Simulation summary

At the r2SCAN+rVV10 level, 4-hydroxypent-3-en-2-one (acetylacetone enol) adsorbed on the bare InAs (110) facet (adsorbed without dissociation, 0.64/nm²) (remark: this method missed its lab check) shows an adsorption energy (negative if bound) of -1.05 eV.
According to RPA@PBEsol//r2SCAN+rVV10, SiMe3(OMe) adsorbed on bare monoclinic HfO2(-111) (adsorbed without dissociation, 0.76/nm²) (remark: not checked against measurements) has an adsorption energy (negative if bound) of -1.16 eV.
According to r2SCAN+rVV10 in VASP, H2O2 on the fluorinated (111) surface of bixbyite Y2O3 carrying 3.1 bridging F atoms per nm² (adsorbed without dissociation, 0.52/nm²) (remark: not checked against measurements; at best metastable, as a reacted form is lower in r2SCAN+rVV10) has an adsorption energy (negative if bound) of -1.37 eV.
According to r2SCAN+rVV10, InMe3 adsorbed on GaN(10-10), with one NH2 on each top Ga and one H on each top N (coverage 1.01 per nm², intact) (remark: not checked against measurements) has an adsorption energy (negative if bound) of -1.15 eV.
According to RPBE//rev-vdW-DF2, a Si2Cl6 surface species on the silicon termination of C54-TiSi2(111) with CH3CH(CH3)O preadsorbed at an areal density of 3.7 nm⁻² (surface cell area 1.36 nm²) (remark: the same calculation in rev-vdW-DF2 missed its lab check on clean surfaces; the surface itself rearranges) has an adsorption energy (negative if bound) of 0.27 eV and a change in adsorption energy from the clean surface (positive if weaker) of -0.11 eV.
According to optB88-vdW//rev-vdW-DF2, Co(acac)3 adsorbed on Co/Si-terminated CoSi(100) precovered with 3.8 I per nm² (1.56 nm² cell, acac: acetylacetonate) (remark: the same calculation in rev-vdW-DF2 missed its lab check on clean surfaces; the search may have missed a lower arrangement of the layer) has an adsorption energy (negative if bound) of -1.65 eV and a change in adsorption energy from the clean surface (positive if weaker) of 0.67 eV.
At the HSE06-D3//r2SCAN+rVV10 level, EtOH adsorbed on AlN(0001), with three F for every four top Al atoms (adsorbed without dissociation, 1.00/nm²) (remark: not checked against measurements; the slab has an unscreened polarization field; a bond of the surface opens) shows an adsorption energy (negative if bound) of -2.59 eV.
According to r2SCAN+rVV10, Si2Cl6 on hydroxyl-covered wurtzite ZnO(0001), bridging OH density 5.6 nm⁻² (adsorbed without dissociation, 0.92/nm²) (remark: not checked against measurements; the slab has an unscreened polarization field; at best metastable, as a reacted form is lower in r2SCAN+rVV10; a bond of the surface opens) has an adsorption energy (negative if bound) of -2.20 eV.
At the vdW-DF2 level, C2H5SH adsorbed on the clean ZrN(100) surface (adsorbed without dissociation, 0.73/nm²) (remark: the same calculation in r2SCAN+rVV10 missed its lab check) shows an adsorption energy (negative if bound) of -0.76 eV.
At the rev-vdW-DF2 level, the cyclo[CH2CH2CH2CH2CH2CH2CH2CH2] surface species on iridium (100) (remark: this method missed its lab check) shows an adsorption energy (negative if bound) of -0.86 eV and a formation energy (against CH4(g) and H2(g)) of 4.61 eV.
At the ωB97M-V//r2SCAN+rVV10 level, OH adsorbed on β-Si3N4(0001) with 6.0 Si-H and 6.0 NH per nm² (coverage 0.67 per nm², intact) (remark: not checked against measurements; at best metastable, as a reacted form is lower in r2SCAN+rVV10; a bond of the surface opens) shows an adsorption energy (negative if bound) of -1.03 eV.
At the r2SCAN+rVV10//rev-vdW-DF2 level, Pt(CH2CHCH2)2 adsorbed on Si-terminated PtSi(011) (axes b < a < c) precovered with 3.8 CH2CHCH2 per nm² (surface cell area 1.58 nm²) (remark: the same calculation in rev-vdW-DF2 missed its lab check on clean surfaces; the layer rearranges into a higher form than its reference, and a lower one may exist) shows an adsorption energy (negative if bound) of -2.62 eV and a change in adsorption energy from the clean surface (positive if weaker) of 1.83 eV.
At the r2SCAN+rVV10 level, PH3 adsorbed on fluorinated hexagonal La2O3(0001), with 15.0 F per nm² (coverage 0.83 per nm², intact) (remark: not checked against measurements; one of several forms of this termination; the surface is metastable, as it has a lower form) shows an adsorption energy (negative if bound) of -0.46 eV.
According to rev-vdW-DF2, Rh(C5H7O2)3 adsorbed on the (100) facet of Rh (acac: acetylacetonate) (remark: this method missed its lab check) has an adsorption energy (negative if bound) of -2.85 eV and a formation energy (against Rh(s), CH4(g), H2O(g) and H2(g)) of 13.86 eV.
At the rev-vdW-DF2//r2SCAN+rVV10 level, MgCp2 adsorbed on hydroxylated β-Ga2O3(010), with 5.8 terminal OH and 5.8 bridging OH per nm² (adsorbed without dissociation, 0.73/nm²) (remark: not checked against measurements; partly dissociated, with a bond stretched by over 18%) shows an adsorption energy (negative if bound) of -1.44 eV.
According to r2SCAN+rVV10//rev-vdW-DF2, SiH4 adsorbed on Si-terminated CoSi2(111) precovered with 3.4 (EtCp) per nm² (surface cell area 1.49 nm²) (remark: the same calculation in rev-vdW-DF2 missed its lab check on clean surfaces; the layer has a lower arrangement that the search missed) has an adsorption energy (negative if bound) of -0.25 eV.
According to optB88-vdW//rev-vdW-DF2, AlH(CH3)2/acac-covered RuAl(100) (Al-terminated, 2.5 acac/nm²) (1.61 nm² cell, acac: acetylacetonate) (remark: the same calculation in rev-vdW-DF2 missed its lab check on clean surfaces) has an adsorption energy (negative if bound) of -1.61 eV.
At the rev-vdW-DF2 level, RuOF4* on NH-precovered Ru(0001), 7.9 NH nm⁻² (surface cell area 1.02 nm²) (remark: this method missed its lab check on clean surfaces; the layer rearranges into a higher form than its reference, and a lower one may exist) shows an adsorption energy (negative if bound) of -4.30 eV and a change in adsorption energy from the clean surface (positive if weaker) of 0.31 eV.
According to RPBE//rev-vdW-DF2, N2H4 on Mo(110) with 6.2 preadsorbed I atoms per nm² (surface cell area 1.12 nm²) (remark: the same calculation in rev-vdW-DF2 missed its lab check on clean surfaces) has an adsorption energy (negative if bound) of 0.01 eV and a change in adsorption energy from the clean surface (positive if weaker) of 0.92 eV.
At the rev-vdW-DF2 level, HfCp(NMe2)3 adsorbed on bare β-Mo2N(001) (adsorbed without dissociation, 0.69/nm²) (remark: the same calculation in r2SCAN+rVV10 missed its lab check; partly dissociated, with a bond stretched by over 18%; the surface is metastable, as it has a lower form) shows an adsorption energy (negative if bound) of -3.37 eV.
At the r2SCAN+rVV10//rev-vdW-DF2 level, SiCl4 on the Ni-terminated (100) surface of δ-Ni2Si (axes b < a < c) bearing 5.7 Cl atoms per nm² (surface cell area 1.05 nm²) (remark: the same calculation in rev-vdW-DF2 missed its lab check on clean surfaces) shows an adsorption energy (negative if bound) of -0.85 eV and a change in adsorption energy from the clean surface (positive if weaker) of 0.30 eV.
At the optB88-vdW//rev-vdW-DF2 level, H2 on Al/Rh-terminated RhAl(110) with 8.9 preadsorbed CH3 per nm² (surface cell area 1.01 nm²) (remark: the same calculation in rev-vdW-DF2 missed its lab check on clean surfaces) shows an adsorption energy (negative if bound) of -0.08 eV.
According to RPBE-D3//r2SCAN+rVV10, amorphous Ta2O5 bearing 4.7 OH per nm², with adsorbed MoO2Cl2 (adsorbed without dissociation, 0.79/nm²) (remark: not checked against measurements; distant slab atoms move, so it may depend on the cell's size; one small patch, and a learned potential made the glass; the surface is metastable, as it has a lower form) has an adsorption energy (negative if bound) of -1.15 eV.
According to optB88-vdW//rev-vdW-DF2, CO on Al/Co-terminated CoAl(110) with 6.6 preadsorbed Al(CH3) per nm² (surface cell area 0.91 nm²) (remark: the same calculation in rev-vdW-DF2 missed its lab check on clean surfaces) has an adsorption energy (negative if bound) of -1.66 eV and a change in adsorption energy from the clean surface (positive if weaker) of 0.57 eV.